{"compound": "CoCu2Ag2", "space_group": "P3m1", "system": "at 16 GPa", "method": "DFT (PBEsol)", "density of states within about 0.2 eV of the Fermi level [states/eV per atom]": 1.016, "spin polarisation near the Fermi level [%]": -66.78, "largest spin moment on one atom [μB]": 1.215}
{"compound": "MgCd2SSe2", "space_group": "Cmc21", "method": "r2SCAN meta-GGA", "volume [Å³ per atom]": 26.7}